Compound  System  Method  Remark  Result
[RhCl(CO)2]2/AlCl3/H2 thermal ALD process for RhAl on Al/Rh-terminated RhAl(110)  doses: 10 Pa for 2 s then 100 Pa for 10 s then 100 Pa for 10 s, with 5 s purges  a mean-field microkinetic model on r²SCAN+rVV10//rev-vdW-DF2 (worse than guessing on published processes)  this model missed its lab check; growth from the precursor alone may be false; the model has no sink for the precursor's carbon, so any that stays limits growth; unlimited, CVD-like growth from an endless supply of gas, off the film's composition  net Al deposition per ALD cycle at 400 °C 0.097 atoms/nm²; net Rh deposition per ALD cycle at 400 °C 29 atoms/nm²
a-Al2O3/a-In3GaZn2O8 stack  Ga atom (bonded to 3 O at 1.83 to 1.90 Å and 1 N at 1.91 Å; bonded to the added N; 0.4 Å into the amorphous In3GaZn2O8 from the interface) at an O vacancy with added NH (charge 0; 1.1 Å into the amorphous In3GaZn2O8 from the interface) in a stack  HSE06 ΔSCF  atoms' shifts narrowly missed their lab check; one small model of the interface  Ga 2p chemical shift relative to the same atom in the absence of the defect -0.27 eV
H-terminated Si(110) with an additional 1.6 H per nm²  recoil ejection of H from the surface, kick along the outward normal to the H atom, which has 1 H-Si bond to the surface and is outermost, 1.25 nm² cell at 0 K, one trajectory after a recoil of 3.901 eV  r²SCAN molecular dynamics  -  peak retarding force on the recoiling hydrogen atom 2.87 eV/Å; H rise at F_max 0.62 Å; outgoing angle θ_out measured from the normal as the H gets clear of the surface 33 degrees; lateral kinetic energy of the H atom as it clears the surface 0.08 eV; E_k(slab) when the H gets clear of the surface 0.04 eV; max atomic displacement (slab atoms, at the time of H escape) 0.08 Å
gaseous Ga(acac)2  name: bis(acetylacetonato)gallium  G0W0@ωB97X-D3(BJ)//ωB97X-D3(BJ)  not checked against measurements  vertical ionization energy from occupied level 1 (counted from the HOMO, degenerate levels as one) 5.1 eV; vertical ionization energy from occupied level 2 (counted from the HOMO, degenerate levels as one) 8.3 eV; vertical ionization energy from occupied level 3 (counted from the HOMO, degenerate levels as one) 8.8 eV; vertical ionization energy from occupied level 4 (counted from the HOMO, degenerate levels as one) 9.7 eV; vertical ionization energy from occupied level 5 (counted from the HOMO, degenerate levels as one) 9.7 eV; vertical ionization energy from occupied level 6 (counted from the HOMO, degenerate levels as one) 10.1 eV
bare Ru(0001)  ordered monolayer of the carboxylic acid C12H22O2 (R-COOH → RCOO* + ½ H2, R = undec-10-enyl), 4.54 molecules per nm², 2 per cell  r²SCAN+rVV10 on rev-vdW-DF2 geometries  not checked against measurements  average reaction energy per adsorbate (uncoated surface and gas as reference, negative = favourable) -2.34 eV; work function Φ of the uncoated substrate 5.16 eV
layered hexagonal Al0.67Sc0.33N co-doped with 4.17 cat% Mg and 4.17 cat% Ti, held flat  stress-free, one quasi-random Al28Sc16Ti2Mg2N48 cell  r²SCAN+rVV10  -  effective coordination number of aluminum 4.6; average bond length of Al 1.979 Å; effective coordination number of scandium 4.9; average bond length of Sc 2.112 Å; effective coordination number of titanium 4.8; average bond length of Ti 2.000 Å
hydroxylated monoclinic HfO2(-111), with 2.3 terminal OH and 2.3 bridging OH per nm²  C atom (in C16H41HfN4; bonded to 2 H, N and C; C-N 1.47 Å, C-C 1.52 Å; one of 5 alike) of reacted Hf(NEt2)4 (turned into C16H41HfN4 (with H from the slab, on O)), coverage 0.57 per nm²  PBEsol ΔSCF on r²SCAN+rVV10 geometries  not checked against measurements; other products may be lower  core-level C 1s binding-energy shift (relative to C bonded to 2 H, N and C in gaseous Hf(NEt2)4, a mean over 8 such atoms) -0.45 eV
indium zinc oxide (amorphous, 1 In per 2 Zn)  Zn atom (bonded to 4 O; 2.87 Å from the defect) at an O vacancy (charge 0; the missing O was bonded to 3 Zn; nearest metals Zn at 1.5 Å, Zn at 1.7 Å, Zn at 1.7 Å, Zn at 2.9 Å and Zn at 3.2 Å)  HSE06 on r²SCAN geometries  such values missed their lab check; a learned potential made the glass  ⁶⁷Zn quadrupole coupling C_Q (eQV_zz/h) -22.7 MHz
In-on-Hf substitutional defect near the amorphous HfO2/amorphous In3GaZn2O8 heterointerface  0.0 Å into the amorphous In3GaZn2O8 from interface 1, at a site bonded to 6 O, Fermi level at the VBM of amorphous In3GaZn2O8, against tetragonal In and hcp Hf  HSE06  one site in one model; a hybrid's energy for a metal is a doubtful reference; not checked against measurements  defect formation energy E_f for q = +1 5.99 eV; defect formation energy E_f for q = 0 7.58 eV; defect formation energy E_f for q = -1 8.33 eV
fluorinated m-ZrO2(-111) with 18.0 F/nm²  reaction Zr(OCH3)2* + F* + Si(CH3)3(OCH3)(g) → Zr(OCH3)3* + SiF(CH3)3(g) at a top Zr atom (originally bonded to 6 F; already out on the surface, 6.4 Å from its lattice site), in a rebuilt form of the surface, 1.33 nm² cell  rev-vdW-DF2//r²SCAN+rVV10  not checked against measurements; includes a rearrangement of the surface; the surface has many rebuilt forms, and lower ones may exist; the surface is metastable, as it has a lower form  reaction energy of ligand uptake -0.29 eV
amorphous SiOCN with 11% H (modelled as Si40O40N18C10H14)  reaction Si-N + H2S → Si-SH + H-N of one molecule with one Si-N bond, at one 1.74 Å bond picked as typical, with the attacked Si bonded to 2 O and 2 N, and the leaving N to 3 Si at angles of 107° and 124° to the bond  r²SCAN+rVV10  not checked against measurements; the glass is a bond-switching model  reactant complex energy with respect to the isolated molecule and the empty glass -0.60 eV
interstitial H near the interface of Al2SiO5 on GaN(0001)  1.8 Å into the GaN from interface 1, the Ga face, (0001), of GaN against Al2SiO5, bonded to 1 N at charge +1, bonded to 1 Ga at charge -1  r2SCAN  one site in one model; its depth differs with its charge; the same calculation in HSE06 missed its lab check  energy of the +1/-1 transition level relative to the valence-band edge of GaN 2.07 eV